Calculated properties

We ran HSE06 (partly with r2SCAN force constants) + T-matrix and Boltzmann transport on the Y_{Ga} defect in monoclinic gallium oxide (RTA solution at 300 K for 1 × 10²⁰ charge-neutral defects per cm³ on octahedral gallium sites) (remark: the same calculation in r2SCAN missed its lab check) and found that its phonon frequency (below which 50% of the heat is carried) is 2.1 THz and its phonon mean free path (below which 50% of the heat is carried) is 66 nm.